GGA-PBE predicts that the (110) surface of SnGe [F-43m] (4.4 Å film, hydrogen-capped) has a theoretical band gap Eg of 1.42 eV.